{"formula": "Nb₅TaN₆", "sg": "Pmm2, no. 25", "case": "Hf_Nb (site 3 of 3), 10% Hf", "xc": "HSE06", "remark": "doubtful", "net spin magnetization integrated over the cell [Bohr magnetons]": 0.000, "largest on-site spin moment [Bohr magnetons]": 0.000}
{"formula": "ordered Hf₀.₇₅Zr₀.₂₅O₂", "sg": "P-4m2, no. 115", "case": "V_Hf× (site 2 of 2), 48-atom cell", "xc": "r2SCAN", "net spin magnetization integrated over the cell [Bohr magnetons]": 4, "largest on-site spin moment [Bohr magnetons]": 0.685}
{"formula": "Cd₂MgSeTe₂", "sg": "P3m1, no. 156", "case": "As_Te (next to 4 Cd), 1 in 8", "xc": "PBEsol", "remark": "doubtful: the moment doesn't fit the electron count, so bands are partly filled on this k-mesh", "net spin magnetization integrated over the cell [Bohr magnetons]": 0.542, "largest on-site spin moment [Bohr magnetons]": 0.082}
{"formula": "Nb₂ZrSrO₈", "sg": "C2, no. 5", "case": "Zr_Nb× (site 1 of 2), 24-atom cell", "xc": "PBE", "net spin magnetization integrated over the cell [Bohr magnetons]": 0.994, "largest on-site spin moment [Bohr magnetons]": 0.136}